{"compound": "SrAu2AgZn2", "space_group": "P-3m1, trigonal", "method": "DFT (PBEsol)", "density of states within about 0.2 eV of the Fermi level [states/eV per atom]": 0.345, "shear modulus (Hill average) [GPa]": 27.95, "Young's modulus (Hill average) [GPa]": 74.25, "elastic constant C11 [GPa]": 138.1, "elastic constant C12 [GPa]": 79.13, "elastic constant C13 [GPa]": 47.24}